DFT results

Calculations on ordered HfSSe0.5Te0.5 [#8] (external pressure of 4 GPa) with LDA yield a computed band-gap energy of 0.00 eV.